Simulation summary

We ran r2SCAN+rVV10 on Hf5Ge3 (P63/mcm) and found that its B0 is 144 GPa.